{"compound": "Ag2GeTeS2", "space_group": "#44", "method": "r2SCAN+rVV10 and r2SCAN", "polaron mass for holes [m_0]": 0.29}
{"compound": "CuBSeS", "space_group": "#24", "method": "r2SCAN", "polaron mass for holes [m_0]": 0.86}
{"compound": "C3H8ON2", "space_group": "#43", "method": "r2SCAN+rVV10 and r2SCAN", "polaron mass for holes [m_0]": 7.5}
{"compound": "Y2HfS5", "space_group": "Pnma", "method": "r2SCAN", "polaron mass for holes [m_0]": 0.79}
{"compound": "O3-NaRhO2", "method": "r2SCAN", "polaron mass for holes [m_0]": 10}
{"compound": "Ga2Te5", "space_group": "#36", "method": "r2SCAN+rVV10 and r2SCAN", "polaron mass for holes [m_0]": 0.69}
{"compound": "YPSe2S2", "space_group": "#2", "method": "r2SCAN+rVV10 and r2SCAN", "polaron mass for holes [m_0]": 2.3}
{"compound": "Sr3CoInO6", "space_group": "#167", "method": "r2SCAN+U", "polaron mass for holes [m_0]": 10}
{"compound": "Hf2Pd2GaSb", "space_group": "#122", "method": "r2SCAN", "polaron mass for holes [m_0]": 0.70}
{"compound": "LiGa(NH2)4", "space_group": "P21", "method": "r2SCAN+rVV10 and r2SCAN", "polaron mass for holes [m_0]": 7.6}
{"compound": "Cu2CdSiSe4", "space_group": "#121", "method": "r2SCAN", "polaron mass for holes [m_0]": 0.86}
{"compound": "GaVO4", "space_group": "#30", "method": "r2SCAN", "polaron mass for holes [m_0]": 11}
{"compound": "tetragonal double perovskite Cs2AgAuCl6", "method": "r2SCAN+rVV10 and r2SCAN", "polaron mass for holes [m_0]": 0.48}
{"compound": "BiTaO4", "space_group": "#30", "method": "r2SCAN", "polaron mass for holes [m_0]": 3.6}
{"compound": "MgSnN2", "space_group": "#122", "method": "r2SCAN", "polaron mass for holes [m_0]": 1.9}
{"compound": "La3CuSiSe7", "space_group": "P63", "method": "r2SCAN+rVV10 and r2SCAN", "polaron mass for holes [m_0]": 1.6}
{"compound": "LaHfTaO6", "space_group": "#163", "method": "r2SCAN", "polaron mass for holes [m_0]": 8.5}
{"compound": "Cd2TeSe", "space_group": "#115", "method": "r2SCAN+rVV10 and r2SCAN", "polaron mass for holes [m_0]": 0.60}
{"compound": "GaGeAsSe", "space_group": "#156", "method": "r2SCAN+rVV10 and r2SCAN", "polaron mass for holes [m_0]": 0.29}
{"compound": "MgGa2O4", "space_group": "R3m", "method": "r2SCAN", "polaron mass for holes [m_0]": 13}